| compound | space group | system | measured | theory | remark | result |
|---|---|---|---|---|---|---|
| W3Si5C8 | Pm | - | - | HISS | - | density of states within about 0.4 eV of the Fermi level 0.234 states/eV per atom |
| Mg3PdIn | - | thin film exposing the (001) face, with a thickness of about 9 Å, orientation given in the ordered crystal's own axes | - | GGA-PBEsol | - | lattice constant a 4.538 Å; lattice constant b 10.22 Å; mean distance to the nearest neighbour 2.714 Å; height between the outermost atoms 6.806 Å |
| AgCoF4 | Cmmm | tin on the cobalt site (SnCo), substituted fraction x = 1/4 | - | r2SCAN+rVV10 | not the ground state | net spin moment of the cell 11 μB; largest spin moment on one atom 3.002 μB |
| hcp Co | P63/mmc | - | band gap = 0 eV (a metal, no gap) | HSE | - | computed band gap 0.00 eV |